Calculated properties

Compound; Symmetry; System; Functional; E_vac − E_CBM [eV]
rhombohedral ordered Mg0.4Cd0.6S0.2Se0.8 (11-20); R3m, no. 160; 8.4-Å-thick slab; r2SCAN; 3.85